First-principles data

Crystal & System & Method & Remark & ¹¹⁵In C_Q [MHz] \\
\hline
non-crystalline InGaZnO$_4$ formed by cooling at 3 kelvin per picosecond & In atom (bonded to 7 O; 2.92 Å from the defect) at interstitial H (charge -1; as a hydroxyl; nearest metals Zn at 2.5 Å, Ga at 2.7 Å, Ga at 2.8 Å, Zn at 2.8 Å and In at 2.9 Å) & HSE06 on r2SCAN geometries & such values missed their lab check, which had only other elements; a learned potential made the glass; metals trap two of the electrons, and in HSE06 such forms are almost never as stable as charge +1 & -132 \\
a-InGaZnO (In:Ga:Zn = 10:1:1) & In atom (bonded to 4 O; to 5 O without the defect; 2.62 Å from the defect) at an O vacancy (charge 0; the missing O was bonded to 2 In and 1 Ga; nearest metals Ga at 1.8 Å, In at 2.1 Å, In at 2.6 Å, In at 3.1 Å and In at 3.2 Å) & HSE06 on r2SCAN geometries & such values missed their lab check, which had only other elements; a learned potential made the glass; it may ionize in a larger cell; the sign means little, as η is near 1 & -235 \\
amorphous indium gallium oxide with an atomic In:Ga ratio of 2:1 & In atom (bonded to 6 O; 2.78 Å from the defect) at interstitial H (charge -1; as a hydroxyl; nearest metals In at 2.4 Å, In at 2.6 Å, In at 2.7 Å, In at 2.8 Å and Ga at 3.1 Å) & HSE06 on r2SCAN geometries & such values missed their lab check, which had only other elements; a learned potential made the glass; metals trap two of the electrons, and in HSE06 such forms are almost never as stable as charge +1 & 241 \\
amorphous indium gallium oxide with an atomic In:Ga ratio of 1:1 & In atom (bonded to 6 O; 3.61 Å from the defect) at interstitial H (charge -1; as H on metal; nearest metals In at 1.9 Å, In at 2.3 Å, In at 2.7 Å, In at 3.2 Å and Ga at 3.4 Å) & HSE06 on r2SCAN geometries & such values missed their lab check, which had only other elements; a learned potential made the glass; usually not the lowest form at this charge & 175 \\